Computed values

gas-phase dissociative ionization e⁻ + RuCpH(CO) → RuCp(CO)⁺ + H + 2 e⁻ / B2GP-PLYP-D3(BJ)//ωB97X-D3(BJ) (remark: not checked against measurements) / 0 K thermochemical threshold energy: 9.39 eV
gas-phase electron-impact dissociative ionization e + ZrI3 → ZrI2⁺ + I + 2e / CCSD(T)//ωB97X-D3(BJ) (remark: not checked against measurements; includes a large, rough spin-orbit shift) / 0 K thermochemical threshold energy: 10.72 eV
electron-induced cleavage of a free TeO2(OH)2 molecule into neutral TeO2(OH), the OH⁺ fragment ion and 2 outgoing electrons / ωB97M-V//ωB97X-D3(BJ) (remark: not checked against measurements) / 0 K thermochemical threshold energy: 15.64 eV
the gas-phase dissociative electron attachment e⁻ + SiMe2F → SiMeF + CH3⁻ / r2SCAN-D4//ωB97X-D3(BJ) (remark: not checked against measurements) / 0 K thermochemical threshold energy: 2.61 eV
gas-phase dissociative ionization e⁻ + GeMe3(Me-amd) → GeMe3 + Me-amd⁺ (rearranged) + 2 e⁻, Me-amd: N,N'-dimethylacetamidinato / B2GP-PLYP-D3(BJ)//ωB97X-D3(BJ) (remark: not checked against measurements) / 0 K thermochemical threshold energy: 11.64 eV
gas-phase electron-impact dissociative ionization HCO + e⁻ → H⁺ + CO + 2e⁻ / r2SCAN-D4//ωB97X-D3(BJ) (remark: not checked against measurements) / 0 K thermochemical threshold energy: 14.55 eV
gas-phase ion-pair formation e⁻ + SiF2(OEt) → SiF2⁻ + OEt⁺ (rearranged) + e⁻ / PBE0-D3(BJ)//ωB97X-D3(BJ) (remark: not checked against measurements) / 0 K thermochemical threshold energy: 8.77 eV
the gas-phase dissociative electron attachment e⁻ + TeOF3 → TeOF2 + F⁻ / r2SCAN-D4//ωB97X-D3(BJ) (remark: not checked against measurements) / 0 K thermochemical threshold energy: -1.21 eV